DFT results

Crystal	Space group	System	Functional	Result
hexagonal Al4 Pd2 Sc3	No. 174	-	HISS+SOC	DOS near EF (about ±0.2 eV) 0.236 states/eV per atom
tetragonal Sc1 Se1 Y1	No. 129	under biaxial strain of +1.6% in the (001) plane	DFT-LDA	DOS near EF (about ±0.2 eV) 0.910 states/eV per atom
monoclinic Ni2 Pd5	No. 12	-	GGA-PBEsol	DOS near EF (about ±0.2 eV) 1.667 states/eV per atom; spin polarisation of the electronic states near the Fermi level -61.69 %; highest spin moment of any atom 0.882 μB
tetragonal Al4 Ba2 Ga3 Ge1	No. 115	under biaxial strain of +1.5% in the (001) plane	rMS-RPBEl	DOS near EF (about ±0.2 eV) 0.237 states/eV per atom